First-principles data

crystal	symmetry	system	method	result
CuCdHgAlSe4	I-4, No. 82	-	r2SCAN	E_f -0.6 eV atom⁻¹
YCu4(001) slab	I4/mmm, No. 139	4.4 Å slab	HISS	work function 3.2 eV